Compound, Space group, Case, Theory, Result
Pd5Si, #155, -, HSE06 hybrid DFT, formation energy -0.36 eV per atom
TeS, #1, -, DFT (PBEsol), volume 26.1 Å³ per atom
ScIn4GaN6, C2/m, -, DFT (PBEsol), mean electron effective mass 0.10 electron masses
CaCu2Sn, #123, using the CaPd2Sn cell parameters, r2SCAN meta-GGA, mean distance to the nearest neighbour 2.917 Å; mean distance from the Cu site to its 8 nearest neighbours 2.917 Å
HfSc3Co2, Fmm2, -, HSEsol, computed band gap 0.00 eV
BaBi2Al2O7, #155, "(0001) biaxial strain, ε = -1.5%", r2SCAN meta-GGA, lowest optical phonon at the zone centre (negative if imaginary) 34.82 cm⁻¹
Ga2PN, #115, -, DFT (PBEsol), volume 15.4 Å³ per atom
ordered Ta0.5Nb0.5N, #26, -, DFT (PBEsol), computed band gap 0.00 eV